DFT results

When a missing sulfur atom in InZn3CuS5 (P1) (lattice site 1a (0.37 0.2 0.4), growth environment most favourable for its incorporation) is calculated with r2SCAN with HSE06 band edges (remark: further charges may be stable), the defect formation energy at mid-gap is 2.48 eV.
We ran r2SCAN+rVV10 with HSE06 band edges on a missing indium atom in InCd2AgS4 (I-42m) (remark: further charges may be stable) and found that its charge-state transition level (0/-1) referenced to the VBM is 0.94 eV, its charge-state transition level (0/-1) under the CBM is 0.82 eV, its charge-state transition level (-1/-2) referenced to the VBM is 1.47 eV, its charge-state transition level (-1/-2) under the CBM is 0.29 eV, its charge-state transition level (-2/-3) referenced to the VBM is 1.60 eV and its charge-state transition level (-2/-3) under the CBM is 0.16 eV.
When a missing calcium atom in huntite CaMg3C4O12 is calculated with r2SCAN with HSE06 band edges (remark: further charges may be stable), the emission linewidth at 300 K for electron capture by the -1 charge state is 0.87 eV.
We ran hybrid DFT (HSE06) on iridium on the silver site in AgIrS2O8 (C2/m) (remark: further charges may be stable) and found that its charge-state transition level (+1/0) referenced to the VBM is 1.69 eV and its charge-state transition level (+1/0) under the CBM is 1.93 eV.
We ran r2SCAN+rVV10 with HSE06 band edges on nickel incorporated on the indium sublattice in ordered In0.875Al0.125As (F-43m) (Wyckoff site 4a, x = 0, y = 0, z = 0) and found that its emission FWHM at 300 K for hole capture in charge state -1 is 0.18 eV.
We ran DFT (r2SCAN) on the IrY3O6(14-50) surface (R-3) (outermost layer YO2, subsurface YIrO2) and found that its mean in-plane tensile surface stress is 1.3 N/m.
When carbon incorporated on the oxygen sublattice in celestite (SrSO4) (multiplicity 4, Wyckoff letter c, fractional position 0.41, 0.25, 0.91) is calculated with r2SCAN with HSE06 band edges, the emission linewidth at 300 K for electron capture by the -1 charge state is 0.79 eV.
When Au2HgS2 (C2/m) is calculated with r2SCAN+rVV10, the formation energy per atom is -0.1 eV per atom.
When the half-Heusler NiScSb(1 1 0) surface (outermost layer NiScSb, subsurface NiScSb) is calculated with DFT (r2SCAN), the surface energy γ is 1.5 J/m².
When a neutral missing zinc atom in stannite-type SnZnAg2S4 (in the zinc-rich limit) is calculated with DFT (r2SCAN), the defect formation energy without geometry optimisation is 3.56 eV and the total magnetic moment change ΔM is 0.0 μ_B.
When magnesium incorporated on the aluminum sublattice neighboring magnesium incorporated on the aluminum sublattice in α-Al2O3 is calculated with DFT (r2SCAN), the ΔE relative to the closest pair (lowest found, q = -2, d = 3.85 Å) is -0.19 eV.
We ran r2SCAN+rVV10 on the Sc2Te3(1 0 -2) surface (P21/m) (outermost layer Te, subsurface ScTe, from the bulk band edges) and found that its CBM depth below vacuum is 4.8 eV.